r2SCAN predicts that the (110) surface of Pd8Ge (space group I4/mmm) (ending in 3 Pd over 3 Pd) has a work function of 5.10 eV.